Calculated properties

| compound | case | method | remark | ¹¹⁵In quadrupolar coupling constant C_Q [MHz] | quadrupolar asymmetry |
|---|---|---|---|---|---|
| amorphous In-Ga-Zn oxide (In:Ga:Zn = 3:2:1) | In atom (bonded to 6 O; 3.81 Å from the defect) at an O vacancy holding two H (charge 0; as two H on metals; the missing O was bonded to 2 In, 1 Ga and 1 Zn; nearest metals Zn at 1.7 Å, Ga at 2.0 Å, In at 2.8 Å, In at 2.8 Å and In at 3.2 Å) | r²SCAN | such values missed their lab check, which had only other elements; a learned potential made the glass; includes a lasting rearrangement of the glass | 254 | 0.45 |